First-principles data

| crystal | symmetry | case | theory | remark | result | observed |
|---|---|---|---|---|---|---|
| Ga2Ag2Y | I4/mmm | at a pressure of 2.5 GPa | DFT (PBEsol) | - | volume 18.6 Å^3/atom | - |
| Zr2HfS5Te | P1 | P1 ordering, 56% unlike pairs | HSE06+D3 | - | volume 24.9 Å^3/atom | - |
| PbMg2Zn2SeTe4 | Cm | - | DFT-LDA | - | reciprocal of the direction-averaged inverse hole effective mass 0.627 m_e | - |
| Pd12Mn3Mo | P4/mmm | at a pressure of 1.5 GPa | DFT (PBEsol) | - | theoretical band gap 0.00 eV | - |
| Ga2AgCuV4 | Pm | - | DFT (r2SCAN) | - | ΔHf -0.05 eV atom⁻¹ | - |
| ZnSnPbSe3 | P3m1 | - | PET-OMat-S (machine-learned potential) | doubtful: it relaxed to a cell whose proportions differ from the given one's by over 8% | ΔHf -0.45 eV atom⁻¹ | - |
| CuHfF6 | R-3 | - | PBEsol+DMFT | - | theoretical band gap 6.68 eV | - |
| C3H5N5 | P21/c | at 2 GPa | HSE06+D3(BJ) | - | theoretical band gap 4.87 eV | - |
| IrTa2Ge2 | P4/mbm | - | SCAN | - | DOS near EF (about ±0.2 eV) 0.767 states/eV per atom | - |
| Fe3Mn13 | Amm2 | +2.4% (100) biaxial strain, out-of-plane dimension fixed | hybrid DFT (HSE06) | - | DOS near EF (about ±0.4 eV) 0.429 states/eV per atom; DOS spin polarization near EF -46.15 %; highest spin moment of any atom 3.643 Bohr magnetons | - |
| Cd2Ag2ScLaSb4 | P3m1 | - | hybrid DFT (HSE06) | - | theoretical min. direct gap 0.920 eV | - |
| Ti4N2O5 | I4cm | - | WC | - | reciprocal of the direction-averaged inverse hole effective mass 0.713 m_e | - |
| MgBeZn2Se4 | I-42m | - | hybrid DFT (HSE06) | - | theoretical min. direct gap 3.154 eV; reciprocal of the direction-averaged inverse hole effective mass 0.364 m_e | - |
| CoNiAgAl3 | I4/mmm | - | hybrid DFT (HSE06) | - | DOS near EF (about ±0.4 eV) 0.356 states/eV per atom | - |
| Ga2In4N3As3 | P3m1 | (0001) biaxial strain, ε = +2.25% | DFT (r2SCAN) | - | ε⊥ (normal to the (0001) plane) -1.415 % | - |
| TiSnBa2O6 | Fm-3m | uniaxial strain ε = -4.5% along [110] | rigid-ion Morse (force field) | - | volume 13.1 Å^3/atom | - |
| Mg3Be2Se2Te3 | R3m | - | SCAN+rVV10 | - | electron band mass 0.25 m_e | - |
| L12 ZrIr3 | Pm-3m | at 2 GPa | DFT (r2SCAN) | - | cell parameter a 3.946 Å; crystallographic density Dx 18.05 g/cm^3; avg. NN distance rNN 2.790 Å; avg. NN distance at the Zr site (12 neighbors) 2.790 Å | ZrIr3 (L1_2, Pm-3m) at ambient pressure: a = 3.94 Å |
| ordered In0.75Ga0.25Lu | P4/mmm | - | DFT-LDA | - | theoretical band gap 0.00 eV | - |
| ordered Mg0.5Cd0.5Se | Amm2 | - | DFT-LDA | - | theoretical min. direct gap 1.113 eV | - |
| FeHfSb | P63mc | - | DFT (PBEsol) | - | crystallographic density Dx 11.31 g/cm^3; avg. NN distance rNN 2.599 Å; cell parameter a 4.285 Å; lattice parameter c 6.578 Å; avg. NN distance at the Hf site (14 neighbors) 3.038 Å | - |
| VZrTiTe6 | Cm | - | hybrid DFT (HSE06) | - | theoretical band gap 0.00 eV | - |
| ordered Sn0.0625Ge0.875Si0.0625 | P3m1 | - | PET-OMat-S (machine-learned potential) | - | lowest Γ-point phonon frequency excluding acoustic modes (imaginary reported as negative) 28.98 cm-1 | - |
| WTaN2 | P-6m2 | - | DFT (r2SCAN) | without LO-TO splitting | maximum zone-center phonon frequency (no LO-TO splitting) 554 cm-1 | - |